Simulation summary

r2SCAN run on zinc oxide (ZnO) [P6₃mc], glide on (101̄0) with slip vector 1/3[1̄21̄0], p-type with p = 10×10²⁰ /cm³, glide between planes spaced 1.87 Å finished: magnitude of the slip vector = 3.236 Å
r2SCAN run on nickel disilicide (NiSi₂) [Fm3̄m], slip along [100] on the (001) plane, d = 1.35 Å between the atomic planes on either side of the cut finished: magnitude of the slip vector = 5.386 Å
r2SCAN run on indium phosphide (InP) [F4̄3m], glide on (111) with slip vector 1/6[112̄], glide set, electron-doped to 2×10²⁰ e⁻/cm³ finished: magnitude of the slip vector = 2.412 Å
r2SCAN run on titanium nitride (TiN) [Fm3̄m], glide on (001) with slip vector 1/2[110] finished: magnitude of the slip vector = 2.993 Å
r2SCAN run on GaSb [F-43m], slip by 1/2[1-10] on (111), in the shuffle set, under 2% tensile biaxial strain in the plane finished: magnitude of the slip vector = 4.423 Å
r2SCAN run on gallium nitride (GaN) [F4̄3m], glide on (111) with slip vector 1/2[11̄0], slip between the widely spaced atomic planes (shuffle) finished: magnitude of the slip vector = 3.181 Å
r2SCAN run on Cu₃Au [Pm3̄m], glide on (111) with slip vector 1/6[112̄], slip between atomic layers 2.22 Å apart, 3% tension along the plane normal, energies as enthalpies at fixed normal stress finished: magnitude of the slip vector = 1.524 Å
r2SCAN run on gallium arsenide (GaAs) [F4̄3m], glide on (111) with slip vector 1/6[112̄], glide set, electron-doped to 10×10²⁰ e⁻/cm³ finished: magnitude of the slip vector = 2.314 Å
r2SCAN run on platinum dialuminide (PtAl₂) [Fm3̄m], glide on (111) with slip vector 1/2[11̄0], d = 1.71 Å between the atomic planes on either side of the cut finished: magnitude of the slip vector = 4.176 Å
r2SCAN run on AlAs [F-43m], slip by 1/2[110] on (001), between atomic planes 1.42 Å apart finished: magnitude of the slip vector = 4.016 Å
r2SCAN run on SiC [F-43m], slip by 1/2[1-10] on (111), in the shuffle set, under 2% compressive biaxial strain in the plane finished: magnitude of the slip vector = 3.019 Å
r2SCAN run on cobalt aluminide (CoAl) [Pm3̄m], slip along [001] on the (110) plane, 3% out-of-plane compression, with work against the resulting constant stress counted in the energy finished: magnitude of the slip vector = 2.823 Å
r2SCAN run on gallium phosphide (GaP) [F4̄3m], glide on (111) with slip vector 1/6[112̄], glide set, electron-doped to 2×10²⁰ e⁻/cm³ finished: magnitude of the slip vector = 2.226 Å
r2SCAN run on NiSi [Pnma], slip by [010] on (101), between atomic planes 1.36 Å apart, axes b < a < c finished: magnitude of the slip vector = 3.345 Å
r2SCAN run on NiGa [Pm3̄m], slip along [001] on the (110) plane finished: magnitude of the slip vector = 2.878 Å
r2SCAN run on cobalt disilicide (CoSi₂) [Fm3̄m], glide on (111) with slip vector 1/2[11̄0], d = 1.53 Å between the atomic planes on either side of the cut finished: magnitude of the slip vector = 3.759 Å
r2SCAN run on TaP [I41md], slip by [1-10] on (112), between atomic planes 1.81 Å apart finished: magnitude of the slip vector = 4.700 Å
r2SCAN run on Ge [Fd-3m], slip by 1/2[1-10] on (110) finished: magnitude of the slip vector = 4.014 Å
r2SCAN run on aluminum (Al) [Fm3̄m], glide on (111) with slip vector 1/6[112̄], next to a pre-existing ISF, as in twin formation finished: magnitude of the slip vector = 1.631 Å
r2SCAN run on aluminum nitride (AlN) [P6₃mc], glide on (101̄0) with slip vector 1/3[1̄21̄0], slip between atomic layers 1.82 Å apart, 3% tension along the plane normal, energies as enthalpies at fixed normal stress finished: magnitude of the slip vector = 3.107 Å
r2SCAN run on NiGe [Pnma], slip by [100] on (010), between atomic planes 1.72 Å apart, axes b < a < c finished: magnitude of the slip vector = 5.310 Å
r2SCAN run on copper dialuminide (CuAl₂) [I4/mcm], glide on (110) with slip vector 1/2[11̄1], d = 1.35 Å between the atomic planes on either side of the cut finished: magnitude of the slip vector = 4.875 Å
r2SCAN run on boron nitride (BN) [F4̄3m], glide on (111) with slip vector 1/6[112̄], glide set, electron-doped to 2×10²⁰ e⁻/cm³ finished: magnitude of the slip vector = 1.474 Å
r2SCAN run on cadmium telluride (CdTe) [F4̄3m], glide on (110) with slip vector 1/2[11̄0] finished: magnitude of the slip vector = 4.637 Å